{"formula": "Pd₆S", "sg": "P3̄1c", "case": "substitutional Sn impurity at the Pd site, 1 in 36", "xc": "r2SCAN", "remark": "doubtful: a label or description may not fit the structure that was computed", "mean distance from the doped site to its nearest neighbour [Å]": 2.699}
{"formula": "Sr6ZnBi2", "sg": "P31m", "case": "neutral Sr vacancy (4-fold site), 27-atom cell", "xc": "optB88-vdW", "remark": "doubtful: the average over energy may be far from the value at the Fermi level itself, and can even change the other way", "density of states within about 0.4 eV of the Fermi level [states/eV per atom]": 0.501}
{"formula": "(100) NaLaTiO₄ surface", "sg": "P4/nmm", "case": "3.7 Å film", "xc": "HSE06", "theoretical smallest direct gap [eV]": 5.244}
{"formula": "FePt₂", "case": "thin (101̄0)-oriented layer, about 15 Å thick, with Os for the outermost Fe", "xc": "PBEsol", "theoretical band gap [eV]": 0.00}